Computed values

With PBEsol, we obtain for Au substituting for Cd (site 3 of 3) in Th8Cd3Cu (space group P422) (1 in 6) a substitution energy of -1.1 eV.
Calculations on an ultrathin sheet of Br5Cr2I with PBEsol yield a calculated energy gap of 1.4 eV.
With PBEsol, we obtain for an ultrathin sheet of SSeSn a cell length a of 3.723 angstrom, a b of 19.31 angstrom, an average nearest-neighbour interatomic distance of 2.609 angstrom, a thickness between the outermost atoms of 3.229 angstrom and an average distance from Sn to its 6 nearest neighbors of 2.637 angstrom.
With PBE, we obtain for the (11-20) facet of trigonal Al2AsInP2 (space group P3m1, no. 156) (8.0 Å film) (remark: doubtful: it includes the strain energy of another functional's geometry) a surface formation energy of 0.6 J/m².